Simulation summary

## Nb2CN [Imm2], (100) surface, 7.5 Å film
DFT-r2SCAN results
D(E) averaged from about 0.2 eV below to about 0.2 eV above EF: 0.676 states/eV per atom